CuTiF6 (copper(II) hexafluorotitanate) (P-1)
functional: r2SCAN+U
Cu-site Vzz: -28.5 ×10²¹ V/m²
copper electric field gradient (EFG) asymmetry parameter: 0.10
unsigned quadrupole coupling constant (QCC) of Cu: 151 MHz
Cu NQR frequency ν_NQR (highest line): 75.8 MHz
Ti-site Vzz: -4.63 ×10²¹ V/m²
titanium electric field gradient (EFG) asymmetry parameter: 0.10

Ti2V4Ge3C3 (C2/c)
functional: DFT (r2SCAN)
Ti-site Vzz: -0.44 ×10²¹ V/m²
titanium electric field gradient (EFG) asymmetry parameter: 0.43
unsigned quadrupole coupling constant (QCC) of Ti: 2.62 MHz
Ti NQR frequency ν_NQR (highest line): 0.551 MHz

Cs2K4Mg2O5 (C2/m)
functional: DFT (r2SCAN)
Cs-site Vzz: -8.95 ×10²¹ V/m²
cesium electric field gradient (EFG) asymmetry parameter: 0.38
unsigned quadrupole coupling constant (QCC) of Cs: 0.742 MHz
Cs NQR frequency ν_NQR (highest line): 0.157 MHz
Mg-site Vzz: 6.59 ×10²¹ V/m²
magnesium electric field gradient (EFG) asymmetry parameter: 0.16

SrFeAgP (P4/nmm)
functional: DFT (r2SCAN)
Ag-site Vzz: 12.5 ×10²¹ V/m²
silver electric field gradient (EFG) asymmetry parameter: 0.01
P-site Vzz: 0.54 ×10²¹ V/m²
phosphorus electric field gradient (EFG) asymmetry parameter: 0.61

C10H8CdClN3O2 (P-1)
functional: r2SCAN+rVV10
Cd-site Vzz: 5.61 ×10²¹ V/m²
cadmium electric field gradient (EFG) asymmetry parameter: 0.65
Cl-site Vzz: -7.15 ×10²¹ V/m²
chlorine electric field gradient (EFG) asymmetry parameter: 0.38
unsigned quadrupole coupling constant (QCC) of Cl: 14.1 MHz
Cl NQR frequency ν_NQR (highest line): 7.23 MHz

MnNi6As (P4/mmm)
functional: DFT (r2SCAN)
Mn-site Vzz: -0.78 ×10²¹ V/m²
manganese electric field gradient (EFG) asymmetry parameter: 0.00
unsigned quadrupole coupling constant (QCC) of Mn: 6.21 MHz
Mn NQR frequency ν_NQR (highest line): 1.86 MHz
As-site Vzz: -1.76 ×10²¹ V/m²
arsenic electric field gradient (EFG) asymmetry parameter: 0.00

Ti2VIn (P4/mmm)
functional: DFT (r2SCAN)
Ti-site Vzz: -0.92 ×10²¹ V/m²
titanium electric field gradient (EFG) asymmetry parameter: 0.00
unsigned quadrupole coupling constant (QCC) of Ti: 5.52 MHz
Ti NQR frequency ν_NQR (highest line): 1.18 MHz
V-site Vzz: 4.80 ×10²¹ V/m²
vanadium electric field gradient (EFG) asymmetry parameter: 0.00

PdCu (R-3m)
functional: DFT (r2SCAN)
Pd-site Vzz: 0.73 ×10²¹ V/m²
palladium electric field gradient (EFG) asymmetry parameter: 0.00
unsigned quadrupole coupling constant (QCC) of Pd: 11.7 MHz
Pd NQR frequency ν_NQR (highest line): 3.50 MHz
Cu-site Vzz: -1.73 ×10²¹ V/m²
copper electric field gradient (EFG) asymmetry parameter: 0.00

Er5Ge3C (P6_3/mcm)
functional: DFT (r2SCAN)
Ge-site Vzz: 9.78 ×10²¹ V/m²
germanium electric field gradient (EFG) asymmetry parameter: 0.20
unsigned quadrupole coupling constant (QCC) of Ge: 46.3 MHz
Ge NQR frequency ν_NQR (highest line): 7.70 MHz
C-site Vzz: -1.18 ×10²¹ V/m²
carbon electric field gradient (EFG) asymmetry parameter: 0.00

Sr2CdPtO6 (P21/c)
functional: DFT (r2SCAN)
Sr-site Vzz: -4.35 ×10²¹ V/m²
strontium electric field gradient (EFG) asymmetry parameter: 0.25
unsigned quadrupole coupling constant (QCC) of Sr: 32.1 MHz
Sr NQR frequency ν_NQR (highest line): 5.32 MHz
Cd-site Vzz: -2.29 ×10²¹ V/m²
cadmium electric field gradient (EFG) asymmetry parameter: 0.29

Y2Ni16Al (R3m)
functional: DFT (r2SCAN)
Al-site Vzz: 0.10 ×10²¹ V/m²
aluminum electric field gradient (EFG) asymmetry parameter: 0.00
unsigned quadrupole coupling constant (QCC) of Al: 0.355 MHz
Al NQR frequency ν_NQR (highest line): 0.107 MHz

Sc2S3 (scandium sesquisulfide) (P-3m1)
functional: r2SCAN+rVV10
Sc-site Vzz: 1.57 ×10²¹ V/m²
scandium electric field gradient (EFG) asymmetry parameter: 0.00
unsigned quadrupole coupling constant (QCC) of Sc: 8.38 MHz
Sc NQR frequency ν_NQR (highest line): 1.80 MHz

Ba2Zn4AlSi3 (P-4m2)
functional: DFT (r2SCAN)
Ba-site Vzz: 5.02 ×10²¹ V/m²
barium electric field gradient (EFG) asymmetry parameter: 0.61
unsigned quadrupole coupling constant (QCC) of Ba: 28.6 MHz
Ba NQR frequency ν_NQR (highest line): 15.2 MHz
Al-site Vzz: -3.73 ×10²¹ V/m²
aluminum electric field gradient (EFG) asymmetry parameter: 0.00

Ag5Zn2Al2 (P-1)
functional: DFT (r2SCAN)
Zn-site Vzz: 3.80 ×10²¹ V/m²
zinc electric field gradient (EFG) asymmetry parameter: 0.38
unsigned quadrupole coupling constant (QCC) of Zn: 11.2 MHz
Zn NQR frequency ν_NQR (highest line): 3.28 MHz
Al-site Vzz: -1.05 ×10²¹ V/m²
aluminum electric field gradient (EFG) asymmetry parameter: 0.43

Ag2ZnSiO4 (Pc)
functional: DFT (r2SCAN)
Zn-site Vzz: 1.47 ×10²¹ V/m²
zinc electric field gradient (EFG) asymmetry parameter: 0.70
unsigned quadrupole coupling constant (QCC) of Zn: 4.32 MHz
Zn NQR frequency ν_NQR (highest line): 1.20 MHz
Si-site Vzz: -0.25 ×10²¹ V/m²
silicon electric field gradient (EFG) asymmetry parameter: 0.30

CsCN3O6 (P21/c)
functional: DFT (r2SCAN)
Cs-site Vzz: 3.04 ×10²¹ V/m²
cesium electric field gradient (EFG) asymmetry parameter: 0.42
unsigned quadrupole coupling constant (QCC) of Cs: 0.252 MHz
Cs NQR frequency ν_NQR (highest line): 0.053 MHz
C-site Vzz: -5.91 ×10²¹ V/m²
carbon electric field gradient (EFG) asymmetry parameter: 0.07